Within PET-MAD-S 1.6 (machine-learned potential), InGa4P3As2 [I-4m2] is found to have an elastic constant C44 of 53.65 GPa, a Poisson's ratio (Hill average) of 0.248, a Vickers hardness (empirical estimate) of 6.374 GPa, a longitudinal speed of sound in a polycrystal of 5.151 km/s, a transverse speed of sound in a polycrystal of 2.980 km/s and an elastic Debye temperature of 350.2 K.
K2Ca2BiAs [P4mm, No. 99] was studied in SevenNet-0 (machine-learned potential), where its elastic constant C44 equals 5.57 GPa, its Poisson's ratio (Hill average) equals 0.335, its longitudinal speed of sound in a polycrystal equals 2.979 km/s, its transverse speed of sound in a polycrystal equals 1.484 km/s and its elastic Debye temperature equals 148.2 K.
Zn2Cd3Te5 [I-4m2] was studied in vdW-DF2, where its elastic constant C44 equals 19.72 GPa, its Poisson's ratio (Hill average) equals 0.324, its longitudinal speed of sound in a polycrystal equals 3.259 km/s, its transverse speed of sound in a polycrystal equals 1.663 km/s and its elastic Debye temperature equals 165.9 K.
ScSb2O4Cl [P4/mmm, No. 123] was studied in PET-OMat-S+D3(BJ) (machine-learned potential), where its elastic constant C44 equals 33.31 GPa, its Poisson's ratio (Hill average) equals 0.261, its longitudinal speed of sound in a polycrystal equals 5.242 km/s, its transverse speed of sound in a polycrystal equals 2.983 km/s and its elastic Debye temperature equals 404.6 K.
In4SbAsBi2 [I-4, No. 82] was studied in MACE-MPA-0 (machine-learned potential), where its elastic constant C44 equals 19.47 GPa, its Poisson's ratio (Hill average) equals 0.344, its longitudinal speed of sound in a polycrystal equals 3.013 km/s, its transverse speed of sound in a polycrystal equals 1.471 km/s and its elastic Debye temperature equals 148.8 K.
Cd7S2Te5 [R3m] was studied in PBEsol, where its elastic constant C44 equals 12.42 GPa, its Poisson's ratio (Hill average) equals 0.353, its longitudinal speed of sound in a polycrystal equals 3.370 km/s, its transverse speed of sound in a polycrystal equals 1.606 km/s and its elastic Debye temperature equals 170.7 K.
Sn2GeSi [R3m, No. 160] was studied in PBEsol, where its elastic constant C44 equals 30.62 GPa, its Poisson's ratio (Hill average) equals 0.253, its Vickers hardness (empirical estimate) equals 5.098 GPa, its longitudinal speed of sound in a polycrystal equals 4.484 km/s, its transverse speed of sound in a polycrystal equals 2.580 km/s and its elastic Debye temperature equals 282.0 K.
Cd4ZnS3Se2 [R3m, No. 160] was studied in Stillinger-Weber (force field), where its elastic constant C44 equals 34.78 GPa, its Poisson's ratio (Hill average) equals 0.247, its longitudinal speed of sound in a polycrystal equals 4.699 km/s, its transverse speed of sound in a polycrystal equals 2.723 km/s and its elastic Debye temperature equals 307.8 K.